DFT results

Pt2GeSi2 (P21/m), (010)-oriented surface, film thickness 7.2 Å; HSEsol+SOC (remark: doubtful: it includes the strain energy of another functional's geometry); surface energy: 1.60 J m⁻²
C40 VSi2 (P6222), (11-20) surface, 5.3 Å film; HSE06 hybrid DFT (remark: doubtful: it includes the strain energy of another functional's geometry); surface energy: 2.40 J m⁻²
ordered Rb0.5Li0.5Br (Immm), (100)-oriented surface, film thickness 4.3 Å; GGA-PBEsol; surface energy: 0.16 J m⁻²
Ca3Mg2Ga (Cmmm), (010) surface, 16.1 Å film; GGA-PBEsol; surface energy: 0.67 J m⁻²
Ti2NbC3 (P-3m1), (11-20)-oriented surface, film thickness 9.2 Å; r2SCAN+SOC (remark: doubtful: it includes the strain energy of another functional's geometry); surface energy: 3.70 J m⁻²
ZrSrSe3 (Pnma), (010)-oriented surface, film thickness 3.9 Å; r2SCAN meta-GGA; surface energy: 0.37 J m⁻²
Zr3NbC2N2 (R-3m), (11-20) surface, 8.1 Å film; BEEF-vdW (remark: doubtful: it includes the strain energy of another functional's geometry); surface energy: 2.93 J m⁻²
AuRh2Zr2 (P4/mbm), (100)-oriented surface, film thickness 7.3 Å; GGA-PBEsol (remark: doubtful: the cells may differ in a second way, such as a distortion that only some of them made, so their differences needn't come from the stated change); surface energy: 2.04 J m⁻²
ordered Bi2S2.5Se0.5 (C2/m), (010)-oriented surface, film thickness 8.1 Å; r2SCAN meta-GGA; surface energy: 0.25 J m⁻²
MnCrV2 (Fm-3m), (110)-oriented surface, film thickness 6.1 Å; r2SCAN meta-GGA; surface energy: 3.47 J m⁻²
CuIrO4 (I41md), (110)-oriented surface, film thickness 4.4 Å; MACE-MPA-0 (machine-learned potential); surface energy: 0.57 J m⁻²
Pt8Ti (I4/mmm), (100)-oriented surface, film thickness 4.1 Å; GGA-PBEsol; surface energy: 2.58 J m⁻²
Ba2Se3 (P-1), (001) surface, 13.0 Å film; DFT-LDA (remark: doubtful: it includes the strain energy of another functional's geometry); surface energy: 0.37 J m⁻²
GaPd2RhSc4 (R-3m), (10-10)-oriented surface, film thickness 5.3 Å; HSE06 hybrid DFT (remark: doubtful: it includes the strain energy of another functional's geometry); surface energy: 1.50 J m⁻²
Ba3Sr2Ca (Cmmm), (100) surface, 6.6 Å film; r2SCAN+SOC (remark: doubtful: it includes the strain energy of another functional's geometry); surface energy: 0.34 J m⁻²
Ni3Co3Fe (P63/m), (10-10)-oriented surface, film thickness 11.3 Å; r2SCAN meta-GGA; surface energy: 2.71 J m⁻²
PbTe (P63/mmc), (11-20) surface, 6.7 Å film; DFT-LDA (remark: doubtful: it includes the strain energy of another functional's geometry); surface energy: 0.57 J m⁻²
Ga4InPSb4 (R3m), (11-20)-oriented surface, film thickness 8.6 Å; PET-OMat-S (machine-learned potential); surface energy: 0.36 J m⁻²
HfZrTa2Si2 (I4mm), (100) surface, 7.6 Å film; GGA-PBEsol; surface energy: 2.67 J m⁻²
NiTa4P (P4/mcc), (101)-oriented surface, film thickness 3.8 Å; MACE-MPA-0 (machine-learned potential); surface energy: 2.27 J m⁻²
Al5Ni4Ta (P4/mmm), (110)-oriented surface, film thickness 4.0 Å; r2SCAN meta-GGA; surface energy: 1.90 J m⁻²
GaZr3N (Cmcm), (110)-oriented surface, film thickness 6.4 Å; r2SCAN+D3(BJ)-ATM (remark: doubtful: it includes the strain energy of another functional's geometry); surface energy: 2.33 J m⁻²
W4VSi10 (Fmmm), (001)-oriented surface, film thickness 11.3 Å; HSE06 hybrid DFT (remark: doubtful: it includes the strain energy of another functional's geometry); surface energy: 2.68 J m⁻²
CsCl-type ZnSc, (110)-oriented surface, film thickness 14.0 Å; r2SCAN meta-GGA; surface energy: 1.46 J m⁻²